When a thin (001)-oriented layer of ZrTiSn (about 8 Å thick (on the ordered crystal's own axes), with Si for the outermost Sn) is calculated with DFT (r2SCAN), the work function is 3.4 eV.

When the (100) surface of W5Mo7 (C2/m) (13.3 Å film) is calculated with hybrid DFT (HSE06), the work function is 4.8 eV.

When a (101)-oriented AgCu2Al2 surface (P4/mbm, tetragonal) (10.3 Å film) is calculated with HISS, the work function is 4.6 eV.

We ran DFT (LDA) on a (110) film of MnCoPtGa (about 8 Å thick) and found that its work function is 4.9 eV.

When a two-dimensional structure of W2SeTe3 is calculated with hybrid DFT (HSE06) (remark: doubtful), the work function is 4.5 eV.

When a (110)-oriented IrPdCuGa surface (F-43m, cubic) (8.4 Å film) is calculated with DFT (PBEsol), the work function is 5.0 eV.

We ran DFT (r2SCAN) on a (001)-oriented Ti2NbAl9 surface (Immm, orthorhombic) (17.2 Å film) and found that its work function is 4.4 eV.

When a (010)-oriented BaSbAs surface (P2_1/m, monoclinic) (8.5 Å film) is calculated with hybrid DFT (HSE06) (remark: doubtful), the work function is 3.5 eV.

We ran DFT (r2SCAN) on a thin (101)-oriented layer of Pd2AgCu3 (about 8 Å thick ({310} on the underlying cubic axes), with Ni for the outermost Cu) (remark: doubtful) and found that its work function is 4.3 eV.

We ran r2SCAN+SOC on a (100)-oriented Y2Sb surface (P4/nmm, tetragonal) (8.8 Å film) and found that its work function is 3.3 eV.

When a (100)-oriented Zr2Co2Al surface (Immm, orthorhombic) (8.0 Å film) is calculated with DFT (PBEsol), the work function is 4.3 eV.

We ran DFT (r2SCAN) on the (100) surface of YCo2Si2 (I4/mmm) (3.8 Å film) and found that its work function is 4.2 eV.

We ran hybrid DFT (HSE06) on the Cd(Ga) defect in a sheet of BiSb2GaSe6 (1 in 4) (remark: doubtful) and found that its work function is 5.8 eV.

We ran DFT (r2SCAN) on a (001)-oriented ScPdGa surface (Pnma, orthorhombic) (3.7 Å film) and found that its work function is 4.3 eV.

We ran DFT (LDA) on a (110)-oriented HfAu5 surface (C2/m, monoclinic) (14.4 Å film) and found that its work function is 5.1 eV.

We ran DFT (r2SCAN) on a (010)-oriented Co6Ni3Cu surface (Amm2, orthorhombic) (12.3 Å film) and found that its work function is 4.5 eV.

We ran hybrid DFT (HSE06) on a thin (001)-oriented layer of Ca3InGa (about 8 Å thick ({110} on the underlying tetragonal axes), with Ba for the outermost Ca) and found that its work function is 2.4 eV.

When a (110)-oriented V2MoMn surface (Fm-3m, cubic) (8.3 Å film) is calculated with DFT (r2SCAN), the work function is 4.7 eV.

We ran rMGGAC on the (110) surface of Cr4Al (I4/m) (4.5 Å film) (remark: doubtful) and found that its work function is 3.9 eV.

We ran DFT (PBEsol) on the V(Si)^0 defect in a sheet of Ti2SiAsTe2 (24-atom cell) and found that its work function is 4.6 eV.

We ran BEEF-vdW on a (001)-oriented Nb6WMo5 surface (Immm, orthorhombic) (20.3 Å film) and found that its work function is 4.6 eV.

When a (110)-oriented FePdAl2 surface (P4/mmm, tetragonal) (8.3 Å film) is calculated with DFT (r2SCAN) (remark: doubtful), the work function is 4.9 eV.

When a (010)-oriented ScHfAg surface (Pnma, orthorhombic) (9.5 Å film) is calculated with DFT (r2SCAN), the work function is 3.4 eV.

We ran DFT (r2SCAN) on a (100)-oriented LaPt2Ge surface (Pnma, orthorhombic) (11.4 Å film) and found that its work function is 4.6 eV.

We ran SG4 on a thin (100)-oriented layer of Ti2WB2 (about 9 Å thick (on the ordered crystal's own axes)) and found that its work function is 3.8 eV.

When Bi substituting for Se (next to 2 Mo and 1 Zr) in a sheet of ZrMoSe4 (1 in 24) is calculated with hybrid DFT (HSE06) (remark: doubtful: a missing or small moment may come from starting with too little spin, or none), the work function is 5.7 eV.

When a (10-10)-oriented Sc2SiSe surface (R-3m, rhombohedral) (10.9 Å film) is calculated with hybrid DFT (HSE06), the work function is 3.7 eV.

We ran hybrid DFT (HSE06) on a thin (001)-oriented layer of Mg3PtPd (about 9 Å thick ({110} on the underlying tetragonal axes), with Zn for the outermost Mg) and found that its work function is 4.5 eV.

When a thin (11-20)-oriented layer of CaLa2Ir (about 8 Å thick (on the ordered crystal's own axes), with Sr for the outermost Ca) is calculated with HISS, the work function is 2.8 eV.

When the (10-10) surface of K2NbCl6 (P-3m1) (11.9 Å film) is calculated with HISS+SOC, the work function is 4.3 eV.

We ran DFT (LDA) on a (101)-oriented NiCu4Al5 surface (P4/mmm, tetragonal) (8.7 Å film) and found that its work function is 4.6 eV.

When the (100) surface of LaPt2Zn2 (I4/mmm) (8.0 Å film) is calculated with DFT (r2SCAN), the work function is 3.7 eV.